Computed values

crystal; space group; functional; result
Mn1 O5 Si1 Ti1; C2/c, no. 15; r2SCAN+U, with HSE06's ε∞; highest zone-centre phonon wavenumber with the longitudinal-optical (LO) correction 1031 cm-1
Gd3LuGe4O14; R-3m; r2SCAN, with HSE06's ε∞; highest zone-centre phonon wavenumber with the longitudinal-optical (LO) correction 742 cm-1
NaRuO3; Pnma; r2SCAN, with HSE06's ε∞; "highest zone-centre phonon wavenumber with the longitudinal-optical (LO) correction 814 cm-1; maximum principal refractive index n_max 3.39"
Mn4Ti3Ge5O20; P-1; r2SCAN+U, with HSE06's ε∞; "highest zone-centre phonon wavenumber with the longitudinal-optical (LO) correction 905 cm-1; birefringence Δn at zero frequency 1.83"
Np1 O6 W1; Pc, no. 7; r2SCAN+U, with HSE06's ε∞; "highest zone-centre phonon wavenumber with the longitudinal-optical (LO) correction 1020 cm-1; maximum principal refractive index n_max 2.32"
Fe1 Nb1 O4; P-421m, no. 113; r2SCAN+U, with HSE06's ε∞; highest zone-centre phonon wavenumber with the longitudinal-optical (LO) correction 829 cm-1
Gd2 O3; C2/m, no. 12; r2SCAN, with HSE06's ε∞; highest zone-centre phonon wavenumber with the longitudinal-optical (LO) correction 622 cm-1
Ca3Mn2W2O12; P1; r2SCAN+U, with HSE06's ε∞; "highest zone-centre phonon wavenumber with the longitudinal-optical (LO) correction 893 cm-1; maximum principal refractive index n_max 2.28"
CrVO4; Imma; r2SCAN+U, with HSE06's ε∞; "highest zone-centre phonon wavenumber with the longitudinal-optical (LO) correction 927 cm-1; maximum principal refractive index n_max 2.61"
Gd2CuTiO6; Pmc21; r2SCAN+U, with HSE06's ε∞; "highest zone-centre phonon wavenumber with the longitudinal-optical (LO) correction 753 cm-1; maximum principal refractive index n_max 2.10"
double perovskite La2NiTiO6; -; r2SCAN+U, with HSE06's ε∞; highest zone-centre phonon wavenumber with the longitudinal-optical (LO) correction 748 cm-1
O4 Ti1 V1; Aem2, no. 39; r2SCAN, with HSE06's ε∞; "highest zone-centre phonon wavenumber with the longitudinal-optical (LO) correction 1018 cm-1; maximum principal refractive index n_max 2.39"
Cu7 Na14 O28 Sn2 Ti5; C2/m, no. 12; r2SCAN+U, with HSE06's ε∞; "highest zone-centre phonon wavenumber with the longitudinal-optical (LO) correction 678 cm-1; birefringence Δn at zero frequency 2.56"
FeTi6SbO16; P2; r2SCAN+U, with HSE06's ε∞; "highest zone-centre phonon wavenumber with the longitudinal-optical (LO) correction 859 cm-1; birefringence Δn at zero frequency 1.37"
Cu2 O8 Ti3; C2/m, no. 12; r2SCAN+U, with HSE06's ε∞; "highest zone-centre phonon wavenumber with the longitudinal-optical (LO) correction 763 cm-1; birefringence Δn at zero frequency 2.73"
ordered scheelite-type Bi3FeMo2O12; -; r2SCAN+U, with HSE06's ε∞; highest zone-centre phonon wavenumber with the longitudinal-optical (LO) correction 909 cm-1